Simulation summary

r2SCAN run on Sc4SbN2S (space group P-6m2, #187) finished: reflectivity for light of wavelength 450 nm = 33 %, reflectivity for light of wavelength 550 nm = 50 %, reflectivity for light of wavelength 633 nm = 56 %, reflectivity for light of wavelength 650 nm = 56 %
r2SCAN run on RhPtAuIn (space group Pmmm) finished: rhodium 4d density of states at the Fermi energy per eV per rhodium atom = 1.62, platinum 5d density of states at the Fermi energy per eV per platinum atom = 0.71, gold 5d density of states at the Fermi energy per eV per gold atom = 0.38, indium 5s density of states at the Fermi energy per eV per indium atom = 0.13, indium 5p density of states at the Fermi energy per eV per indium atom = 0.13
r²SCAN shifted to the HSE06 gap run on Rb2(H3PO4)(SeO4) (space group Pc, #7) finished: index of refraction at 589 nm for light polarized 19° from the c-axis = 1.53, index of refraction at 589 nm along a principal axis tilted 57° from a = 1.56, refractive index along the b axis at 589 nm = 1.57
r²SCAN+rVV10 run on Cs2MgCrS4 (space group Fddd, #70) finished: nearest-neighbour Cr–S distance = 2.19 Å, nearest-neighbour Mg–S distance = 2.41 Å, nearest-neighbour Cs–S distance = 3.55 Å
r²SCAN+rVV10 run on Sc2Te3 (space group P2_1/m, #11) finished: bulk modulus B0 = 38 GPa
r2SCAN run on Sc8Co2In (space group C2/m, #12) finished: Co-site Vzz = 4.63 ×10²¹ V/m², asymmetry parameter η of the Co EFG tensor = 0.45, modulus of the cobalt nuclear quadrupole coupling e²Qq/h = 47.1 MHz, highest Co NQR frequency = 9.87 MHz, In-site Vzz = 3.65 ×10²¹ V/m², asymmetry parameter η of the In EFG tensor = 0.26
r2SCAN run on Hf3O3N2 (space group Cm, #8) finished: cohesive energy Ec including the spin-orbit interaction = 7.45 eV/atom
r2SCAN run on Tb2Pd2Sn (space group P4/mbm, #127) finished: mean imaginary part of the interband dielectric function from 800 to 2500 nm = 35